Simulation summary

Th3Am2O9 (#119) | DFT-r2SCAN | hole effective mass in the ab plane: 2.8 m_e